| crystal | theory | remark | adsorption energy from the free atom (negative if bound) [eV] |
|---|---|---|---|
| a single Cu adatom on Co(0001) with Cr in a quarter of its top layer | r2SCAN+rVV10 | this method missed its lab check on metal adatoms; the added element's arrangement is assumed | -3.648 |
| single Al adatom on a 1-ML pseudomorphic Al film on Cu(111) | DFT (PBEsol) | the same calculation in r2SCAN+rVV10 missed its lab check on metal adatoms; the adatom is metastable, as it's lower once it enters or rearranges the surface; the adatom is partly embedded, or the surface buckles under it; the added element's arrangement is assumed | -3.227 |
| a single Co adatom on Mo(110) under 1.5% of biaxial compression | RPBE | the same calculation in r2SCAN+rVV10 missed its lab check on metal adatoms; functionals disagree on its spin | -3.943 |
| a single Ru adatom on two layers of pseudomorphic Rh on Ru(0001) | r2SCAN+rVV10 | this method missed its lab check on metal adatoms; the program warned about an electronic state; functionals disagree on its spin; the slab's magnetism may be an artefact; the added element's arrangement is assumed | -4.833 |
| a single Rh adatom on Rh(111) with a quarter monolayer of I | r2SCAN+rVV10 | this method missed its lab check on metal adatoms; the slab's magnetism may be an artefact; the added element's arrangement is assumed | -4.517 |
| lone W adatom on W(110) capped with one pseudomorphic Mo monolayer | r2SCAN+rVV10 | this method missed its lab check on metal adatoms; the added element's arrangement is assumed | -6.464 |
| individual Mn atom on the (111) surface of Ir | r2SCAN+rVV10 | this method missed its lab check on metal adatoms | -3.951 |
| a single Cu adatom on Ta(110) under 3% of biaxial tension | r2SCAN+rVV10 | this method missed its lab check on metal adatoms; the program warned about an electronic state | -4.072 |